First-principles data

We ran r2SCAN+rVV10 on the reaction O-H* + O-SnMe(NMe2)2* → (O)2SnMe(NMe2)* + HNMe2 (later ligand exchange; following O-H* + SnMe(NMe2)3 → O-SnMe(NMe2)2* + HNMe2; the grafted Sn is bonded to one O of the surface) on a-SiO2 slab with a surface OH concentration of 4.1 per nm² (1.45 nm² surface cell) (remark: one patch of a glass that a learned potential made; charges from the smooth valence density) and found that its QTAIM charge on the reacting O atom at the transition state is -1.49 e, its QTAIM charge on the reacting H atom at the transition state is 0.58 e, its QTAIM charge on the reacting Sn atom at the transition state is 2.02 e and its QTAIM charge on the reacting N atom at the transition state is -1.24 e.
We ran r2SCAN+rVV10 on the reaction O-H* + O-Ta(NtBu)(NEt2)2* → (O)2Ta(NtBu)(NEt2)* + HNEt2 (later ligand exchange; following O-H* + Ta(NtBu)(NEt2)3 → O-Ta(NtBu)(NEt2)2* + HNEt2; the grafted Ta is bonded to one O and two OH of the surface) on hydroxylated α-Al2O3(0001), with 15.3 bridging OH per nm² (1.37 nm² cell) (remark: charges from the smooth valence density) and found that its QTAIM charge on the reacting O atom at the transition state is -1.52 e, its QTAIM charge on the reacting H atom at the transition state is 0.56 e, its QTAIM charge on the reacting Ta atom at the transition state is 2.60 e and its QTAIM charge on the reacting N atom at the transition state is -1.25 e.